DFT results

Compound; Space group; Case; Functional; Result; lab value
chalcopyrite BeSiN2; I-42d; at 2.5 GPa; r²SCAN; "unit-cell edge length a 4.039 Å; lattice constant c 8.095 Å; mass per unit volume 3.276 g/cm^3; mean nearest-neighbor separation 1.744 Å; shortest Si–neighbor distance in the first coordination shell 1.737 Å; longest Si–neighbour distance in the first coordination sphere 1.737 Å"; BeSiN2 (wurtzite, P63mc) at ambient pressure: density = 3.24 g/cm³ (X-ray density)
CsAuH3; I4/mmm; -; r²SCAN; "mean electronic dielectric constant ε∞ 3.936; directionally averaged long-wavelength refractive index 1.984; linear birefringence (e-ray index minus o-ray index) -0.099"; -
Y2CuLiC; P4/mmm; -; rSCAN; electronic density of states near the Fermi level (within about 0.4 eV) 0.744 states/eV per atom; -
zinc indium germanide (ZnInGe3); No. 8; -; GGA-PBEsol; Ge-site bond distance averaged over the first neighbor shell 2.805 Å; -